Formula  Symmetry  Case  Functional  Remark  Net spin moment of the cell [μB]  Largest spin moment on one atom [μB]
AlGa2P3  #156  S_P (site 3 of 6), doped with 5.56% sulfur  r²SCAN  doubtful  0.000  0.000